crystal; space group; method; result; experiment
chalcopyrite-type SnZnSb2; -; HSEsol; formation energy -0.10 eV/atom; -
TiZrPb2O6; P4mm; r²SCAN+rVV10; "shear modulus 53 GPa; Young's modulus 139 GPa"; PbZr0.5Ti0.5O3 (alloy): shear modulus 30 GPa (ceramic, sample possibly porous)